tetragonal SrAu$_2$MgSn in I$\bar{4}$m2, no. 119
functional: DFT-HSE06
theoretical energy band gap: 0.00 eV

Cr5MoSi2 in P-4m2
functional: HSE12s+SOC
theoretical energy band gap: 0.00 eV

orthorhombic Nb$_2$WMo in Pmmm, no. 47
functional: WC
theoretical energy band gap: 0.00 eV

rhombohedral In$_3$GaSe$_4$ in R3m, no. 160, ε$_{biax}$ = -1.5% in the (0001) plane
functional: HSE06+D3(BJ)
theoretical energy band gap: 1.44 eV

rhombohedral Ga$_7$Sb$_5$As$_2$ in R3m, no. 160, external pressure of 1 GPa
functional: PBE0+SOC
theoretical energy band gap: 0.59 eV

orthorhombic Al$_3$GaP$_3$As in Pmm2, no. 25
functional: optB88-vdW
theoretical energy band gap: 1.50 eV

rhombohedral KYTe$_2$ in R3m, no. 160
functional: DFT-HSE06
theoretical energy band gap: 2.10 eV

hexagonal VFeSb in P6$_3$/mmc, no. 194, uniaxially strained by +1.5% along [1$\bar{1}$00]
functional: WC
theoretical energy band gap: 0.00 eV